Computed values

Crystal & Symmetry & Method & Remark & MgSc$_2$Se$_4$–ZnSc$_2$Se$_4$ mixing energy (I41/amd endmembers as reference) [meV per atom] \\
\hline
MgZnSc$_4$Se$_8$ & F$\bar{4}$3m & LDA & doubtful: it includes the strain energy of another functional's geometry & 4.192 \\